formula & case & theory & remark & result \\
\hline
P at the [1-10]-tilt Σ11 (113) symmetric grain boundary in fcc Ir & replacing Ir, 2.72 solute atoms per nm² & PBEsol + Landauer transport & the same calculation in r2SCAN missed its lab check on pure metals' clean boundaries; the solute changed the boundary's structure; may not be converged & added area-specific resistance vs. the undoped boundary 0.185 fΩ m²; RA product 0.463 fΩ m²; mean electron reflectivity 48.7 %; conductance per area from the Landauer formula 1.051 ×10¹⁵ S/m² \\
N replacing O in the TiN(001) / a-Al2O3 / TiN(001) stack & interface 1, 2.1 Å from the electrode's outermost plane, site bonded to 3 Al and 1 Ti, 8.6×10¹³ /cm² & HSE06 hybrid DFT & one site in one model; includes a wider rearrangement of the stack; only its sign was checked against measurements & change in electron barrier height, ΔΦB,n (positive = higher EWF) 0.18 eV \\
oxygen-vacancy–hydrogen complex near the interface of an amorphous HfO2 film on amorphous InGa3Zn2O8 & 0.7 Å into the a-InGa3Zn2O8 from interface 1 & r2SCAN meta-GGA & one site in one model; the passivant doesn't stay bonded at the defect; its depth differs with its charge; this method missed its lab check & O-H bond distance, charge state +3 0.975 Å; ν̃_harm(O-H), charge state +3 3516 cm⁻¹; anharmonic O–H stretching frequency, charge state +3 3257 cm⁻¹; harmonic ω(O-D) at charge state +3 2559 cm⁻¹; anharmonic O-D stretching frequency, charge state +3 2424 cm⁻¹ \\
SiO2(101) surface (α-cristobalite) bearing 4.9 OH/nm² as single silanols & reaction O-MoOCl3* + H2S → O-MoOCl2(SH)* + HCl (co-reactant's ligand exchange; following O-H* + MoOCl4 → O-MoOCl3* + HCl; the grafted Mo is bonded to one O of the surface), periodic surface cell, 1.63 nm² & rev-vdW-DF2//r²SCAN+rVV10 & r2SCAN+rVV10 missed its lab check on barriers & activation energy from the adsorbed state 0.50 eV; transition-state energy relative to the separated reactants 0.05 eV; reverse barrier from the adsorbed products 0.12 eV; overall barrier height, largest energy difference between any state and a later, higher one, counting desorption 0.67 eV \\